Computed values

With PBEsol, we obtain for a Cr-on-Si substitution in 3C-carborundum (neutral defect with 2 unpaired electrons) (remark: from a small supercell, whose images affect the defect strongly) a d(Cr–C) for the 4 closest C atoms of 1.93 Å and a k$_{stretch}$(Cr–C) for the 4 nearest C atoms of 10.0 eV/Å².